Simulation summary

Task: estimate the r2SCAN-L result for orthorhombic W4Ir2PtAg [Pmm2] (+1% isotropic strain within the (001) plane).
Answer: density of states within about 0.2 eV of the Fermi energy 0.528 states/eV per atom

Q: What does DFT (LDA) give for orthorhombic Nb4Al [Fmmm]?
A: The density of states within about 0.2 eV of the Fermi energy is 0.980 states/eV per atom.